DFT results

Crystal; Case; Theory; Remark; Result
reaction Rh(C2H4)2(acac)* → Rh(C2H4)2* + acac* on Rh(111) precovered with 11.4 Al per nm²; 1.57 nm² cell, acac: acetylacetonate; optB88-vdW//rev-vdW-DF2; "the same calculation in rev-vdW-DF2 missed its lab check on clean surfaces' barriers; the surface itself rearranges; it may split as it lands; the layer has a lower arrangement that the search missed; the search may have missed a lower arrangement of the layer"; activation energy (E_a) relative to the adsorbed reactant state 0.41 eV
F impurity in a Σ3 [1-10](112) symmetric tilt boundary of FCC Ir; substitutional at Ir site, 5.52 solute atoms/nm²; LAK + Landauer transport; "the same calculation in r2SCAN missed its lab check on pure metals' clean boundaries; may not be converged"; "RA_doped − RA_clean 0.241 fΩ m²; ASR (area-specific resistance) 0.845 fΩ m²; mean reflection coefficient for electrons 62.4 %; G/A (Landauer) 0.7394 ×10¹⁵ S/m²"
zinc-blende indium monophosphide; palladium replacing indium, net magnetization 3 μB (q = 0), 2 μB (q = -1); DD-r²SCAN + one-dimensional multiphonon theory with HSE06 coupling; "the spin is unsure; from an extrapolated curve; other routes probably dominate; such values missed their lab check badly, and real capture can be far faster"; direct NMP electron capture cross section, 300 K, charge state 0 4e-23 cm²
reaction Ru(dmpd)2(g) + CH3OH(g) → Ru(s) + 2 Hdmpd(g) + HCHO(g); Hdmpd: 2,4-dimethyl-1,3-pentadiene, dmpd: 2,4-dimethylpentadienyl; ωB97M-V with measured sublimation enthalpies; this method missed its lab check; ΔH_rxn(298 K) -0.51 eV
gas-phase dissociative electron attachment e⁻ + YH(tBu)2 → YH(tBu) + tBu⁻; -; PBE0-D3(BJ)//ωB97X-D3(BJ); not checked against measurements; 0 K thermochemical limit for the reaction 2.58 eV
ZB gallium monoarsenide; gallium monovacancy neighboring zinc replacing gallium, ground-state configuration along the migration path; HSE06; "the pair may not be bound; a rival form or path lies close; the same calculation in r2SCAN missed its lab check"; "minimum eigenvalue of the elastic dipole tensor P(q = -4), electron chemical potential at the VBM (positive for a defect that expands the host) -5.4 eV; elastic dipole P_mid (intermediate eigenvalue, positive for outward expansion of the crystal), charge -4, E_F = VBM -4.8 eV; most positive principal value of the elastic dipole tensor for charge state -4, Fermi level pinned at the VBM (positive for an expansive defect) -4.6 eV"
clean Ti(0001); ordered monolayer of the phosphonic acid C12H27O3P (R-PO(OH)2 → RPO3H* + ½ H2, R = dodecyl); rev-vdW-DF2; "this kind of calculation missed its lab check; r2SCAN+rVV10's magnetism here may be an artefact; at one density or more, without spin, though the layer may be magnetic; at one density or more, a packing that reacted further is lower, so the layer may not last"; most stable coverage by energy per molecule (among 3.37, 3.85 and 4.49) 3.37 molecules/nm²
aqueous oxidation of the Si-Si bond of SiH(NH2)2-SiH3 (a cluster model of silicon-rich nitride) by H2O2; with 3 extra water molecules treated explicitly, 1 mol L⁻¹ etchant, oxidation via a multistep mechanism; ωB97M-V/SMD//B3LYP-D4; "this method missed its lab check; rough, as its top isn't a saddle"; "electronic part (gas phase) of the Gibbs activation barrier at 25 °C -10.4 kJ/mol; continuum solvation correction ΔΔG_solv to the free-energy barrier at 25 °C 16.2 kJ/mol; ΔZPVE term in ΔG‡ (25 °C) 5.2 kJ/mol; ΔH_therm contribution to ΔG‡(25 °C) -0.5 kJ/mol; entropy term (-TΔS) of the free energy barrier at 25 °C 49.0 kJ/mol"